Within ωB97X-D3(BJ), gaseous NiHF⁺ (doublet, rearranged, cation of: fluorohydridonickel) is found to have a harmonic vibrational frequency of mode 1 of 3 (ascending order) of 332 cm^-1, a harmonic vibrational frequency of mode 2 of 3 (ascending order) of 462 cm^-1 and a harmonic vibrational frequency of mode 3 of 3 (ascending order) of 3947 cm^-1.
Me-amd-covered Ru(10-15) (1.69 nm² cell, Me-amd: N,N'-dimethylacetamidinate) was studied in rev-vdW-DF2 (remark: not checked against measurements), where its integral formation energy per adsorbate at 4.1 nm⁻² coverage, vs. CH4(g), NH3(g) and H2(g) equals 3.04 eV.
Within r²SCAN-D4//ωB97X-D3(BJ), the AlCl2⁺ + NH2⁻ channel in the electron-impact ion-pair dissociation of gas-phase AlCl2(NH2) (remark: not checked against measurements) is found to have a thermochemical threshold at 0 K of 11.75 eV.
Within r²SCAN+rVV10, Co(CO)3(NO) bound to hydroxylated α-Al2O3(0001), areal density of bridging OH 15.3/nm² (molecular adsorption, coverage 0.73 nm⁻²) is found to have a substrate deformation energy E_def,sub of 0.01 eV, a deformation energy of the adsorbate of 0.02 eV, an interaction energy of the strained adsorbate and surface in the distortion/interaction analysis of -0.54 eV and an E_ads,nl (nonlocal dispersion part of the adsorption energy) of -0.32 eV.
An O atom (neighbours Ga at 1.88 Å (which has 5 O), Ga at 1.94 Å (5 O), Zn at 2.13 Å (6 O), In at 2.49 Å (6 O)) in amorphous 4:1:1 indium-gallium-zinc oxide (non-defective cell, melt-quench realization 2, spectrum broadened by 1 eV, photon energies calibrated using the experimental ZnO peak) was studied in r²SCAN with a full core hole (remark: such values missed their lab check; a learned potential made the glass), where its photon energy at which the O K-edge absorption cross section first reaches 0.25 Mb equals 532.45 eV, its center of gravity of the O K-edge absorption from 528 to 548 eV equals 538.61 eV, its photon energy of the 1st of 3 absorption maxima at the oxygen K edge equals 534.8 eV, its O K-edge XAS peak position (peak 2 of 3) equals 538.9 eV and its energy of the 3rd of 3 peaks in the O K-edge XAS spectrum equals 544.6 eV.
the gas-phase reaction TiH4 + H2S → TiH3(SH) + H2 was studied in ωB97M-V (remark: not checked against measurements; the reactants first form a complex; a lower saddle may have been missed; the barrier from the reactants' complex may be much higher), where its single-step enthalpy barrier at 298 K from separated reactants equals -24.7 kJ/mol, its Δ‡G (one step, 298 K, 1 bar, from separated reactants) equals 8 kJ/mol, its Δ‡G (one step, 500 K, 1 bar, from separated reactants) equals 31 kJ/mol, its Δ‡G (one step, 700 K, 1 bar, from separated reactants) equals 54 kJ/mol and its single-step activation entropy from isolated reactants at T = 298 K, p = 1 bar equals -111 J/(mol K).
Within r2SCAN meta-GGA, a Ga atom (neighbours O at 1.82, 1.85, 1.85 and 1.89 Å; nearest metal Zn at 2.97 Å) in amorphous 1:1:2 indium-gallium-zinc oxide (defect-free, melt-quenched sample 2) (remark: not checked against measurements; a learned potential made the glass) is found to have an initial-state Ga 1s core-level shift (CLS) from the mean Ga binding energy in the defect-free film of -0.08 eV.
Within ωB97X-D3(BJ), gaseous SnMe3(OAc)⁺ (doublet, cation of: (acetato)trimethyltin) is found to have a maximum Hirshfeld spin population on a single CH3 ligand of 0.77 and a Hirshfeld spin population on the acetato ligand of 0.03.
fcc Cu Σ9 (221)[1-10] symmetrical tilt grain boundary with In impurity (solute on the Cu site 1.6 Å away from the interface plane, boundary area of 0.77 nm² per solute atom) was studied in r2SCAN meta-GGA (remark: this method missed its lab check), where its impurity segregation energy with respect to the substitutional position in bulk Cu (negative = attractive) equals -0.31 eV.
Within rev-vdW-DF2, Ti substituting for one Cu atom at a depth of 1.0 Å in Al-terminated θ-CuAl2(001) is found to have a vertical offset of Ti above the highest atoms of the clean substrate of -0.77 angstrom, an off-center displacement of Ti of 0.46 angstrom, a r(Ti–nearest Al) of 2.66 angstrom, a r(Ti–nearest Cu) of 2.68 angstrom, a Bader charge on Ti of 0.69 e and a maximum displacement of the host atoms of 0.99 angstrom.
an isolated pair of neutral Cs and Ta atoms (lowest electronic state found, positive if the Ta end is positive) was studied in scalar-relativistic r²SCAN, where its electric dipole moment at an internuclear distance of 0.4 Å equals 0.63 D, its electric dipole moment at an internuclear distance of 0.45 Å equals 4.84 D, its electric dipole moment at an internuclear distance of 0.5 Å equals 2.62 D, its electric dipole moment at an internuclear distance of 0.6 Å equals -2.24 D, its electric dipole moment at an internuclear distance of 0.7 Å equals -5.39 D and its electric dipole moment at an internuclear distance of 0.8 Å equals -5.88 D.
The Cu interstitial in baddeleyite-type HfO2 was studied in HSE06 hybrid DFT (remark: a lower state may be missing; a further charge may be stable; this method missed its lab check), where its most positive stable charge state equals 3 e and its lowest stable net charge equals -1 e.